Computed values

We ran DFT (PBEsol) on a neutral In antisite on the Ga site (site 2 of 2) in GaIn2P3 in P3m1 (36-atom supercell, elemental reference states) and found that its ΔEf is 0.19 eV. When the neutral H interstitial in Al3Ga2InN6 in P3m1 (36-atom supercell, elemental reference states) is calculated with SevenNet-0 (machine-learned potential), the ΔEf is 0.60 eV. When the neutral Se self-interstitial in Cu2SeTe in Pmm2 (32-atom supercell, elemental reference states) is calculated with PET-OMAD-S (machine-learned potential) (remark: doubtful: it includes the strain energy of another functional's geometry), the ΔEf is 1.33 eV. We ran PBE+D3 on a neutral N-on-B antisite in w-BN in P63mc (36-atom cell, N-rich) (remark: doubtful: it includes the strain energy of another functional's geometry) and found that its ΔEf is 6.53 eV.